First-principles data

MnCoO3 [Im-3]
functional: DFT (r2SCAN)
E_f: -1.53 eV atom⁻¹

WPaRb2O6 [I4/mmm]
functional: r²SCAN+U
E_f: -2.79 eV atom⁻¹

CrO2 [Pmmn]
functional: DFT (PBE)
E_f: -1.79 eV atom⁻¹
lab value: CrO2 (P42/mnm): formation enthalpy = -139.4 kcal/mol (298 K)

ScMgCuS3 [P6_3mc]
functional: r²SCAN+rVV10
E_f: -1.51 eV atom⁻¹

V3Li2O7 [P1]
functional: hybrid DFT (HSE06)
E_f: -2.50 eV atom⁻¹

EuICl [P4/nmm]
functional: r²SCAN+rVV10
E_f: -2.38 eV atom⁻¹

Nb2MnS4 [C2]
functional: r²SCAN+rVV10
E_f: -1.13 eV atom⁻¹

NaFe4As4 [P4mm]
functional: DFT (r2SCAN)
E_f: -0.10 eV atom⁻¹

Fe2Si3 [P-4c2]
functional: DFT (r2SCAN)
E_f: -0.17 eV atom⁻¹

TiLiCl3 [P6_322]
functional: r²SCAN+U
E_f: -1.89 eV atom⁻¹

ordered In0.2Al0.8Sb [I-4]
functional: DFT (r2SCAN)
E_f: -0.27 eV atom⁻¹

Nb4MoB5 [Cmcm]
functional: DFT (PBE)
E_f: -0.74 eV atom⁻¹

UThF9 [P422]
functional: r²SCAN+U
E_f: -3.99 eV atom⁻¹

As [I4/mmm]
functional: DFT (PBE)
E_f: 0.11 eV atom⁻¹
lab value: As (yellow): formation enthalpy = 14.6 kJ/mol, or 0.151 eV/atom (298 K)

BeVSi [P6_3/mmc]
functional: DFT (r2SCAN)
E_f: -0.24 eV atom⁻¹

PNH3Cl3 [P2_1/m], no spin
functional: r²SCAN+D4
E_f: -0.63 eV atom⁻¹